First-principles data

crystal; method; result
Ta(CH3OH)(NH) adsorbed on N-terminated ε-TaN(10-11); rev-vdW-DF2; "d_O–H of the adsorbed species 1.00 Å; d_Ta–N of the adsorbed species 2.01 Å; d_N–H of the adsorbed species 1.03 Å"
CH3CHOH on Mo(110); rev-vdW-DF2; d_O–H of the adsorbed species 0.98 Å